Simulation summary

A Zn atom (bonded to 4 O; 3.48 Å from the defect) (the lower in coupling of 2 such) at an O vacancy (charge 0; the missing O was bonded to 2 In and 1 Zn; nearest metals Zn at 1.7 Å, In at 1.9 Å, In at 2.1 Å, In at 3.3 Å and Zn at 3.5 Å) in amorphous In-Ga-Zn oxide (In:Ga:Zn = 2:1:3) was studied in LAK on r2SCAN geometries (remark: such values missed their lab check; a learned potential made the glass; it may ionize in a larger cell), where its ⁶⁷Zn quadrupolar coupling constant C_Q equals -15.0 MHz.
Within DFT (r2SCAN), a Zn atom (bonded to 5 O; 3.81 Å from the defect) at interstitial H (charge +1; as a hydroxyl; nearest metals Zn at 2.5 Å, In at 2.6 Å, In at 2.7 Å, In at 3.1 Å and Ga at 3.2 Å) in non-crystalline In–Ga–Zn oxide with [In]:[Ga]:[Zn] = 5:1:6 (remark: such values missed their lab check; a learned potential made the glass) is found to have a ⁶⁷Zn quadrupolar coupling constant C_Q of -27.6 MHz and an asymmetry parameter η of the electric field gradient tensor of 0.67.